Simulation summary

[PBE0@PBE] Ga2AlAs3 (P3m1, #156): calculated widest gap in the density of states around E_F = 1.851 eV, calculated HOMO-LUMO gap = 1.851 eV
[GGA-PBE] ZrTi2N2O (I4mm), (110) surface, 10.9 Å film: mean density of states in a window of roughly ±0.2 eV centred on E_F = 0.423 states/eV per atom
[PET-OMAD-S (machine-learned potential)] ordered Cd0.5Zn0.5Se0.5Te0.5(11-20) (R3m, #160), 4.3 Å film: surface energy = 0.27 J m-2
[GGA-PBE] OsRuP4 (P21/c, #14) (remark: doubtful: it includes the strain energy of another functional's geometry): formation energy = -0.58 eV/atom
[SevenNet-0 (machine-learned potential)] Sc4In3N7 (Cm), neutral N vacancy (site 7 of 7), 42-atom cell, from the pure elements: ΔE_f = 2.46 eV
[GGA-PBEsol] Ge2Si (Cm), P substituting for Si, 1 in 10: energy of substitution = 0.46 eV
[GGA-PBE] NbS2 (niobium disulphide) (P63/mmc, #194), two-dimensional (2D) nanosheet, 4 layers: mean density of states in a window of roughly ±0.2 eV centred on E_F = 0.835 states/eV per atom
[PBE+D3(BJ)] ordered SnS1.75Se0.25 (Pm, #6), neutral vacancy on the sulfur sublattice (site 6 of 7), 24-atom cell: calculated widest gap in the density of states around E_F = 0.493 eV, calculated HOMO-LUMO gap = 0.493 eV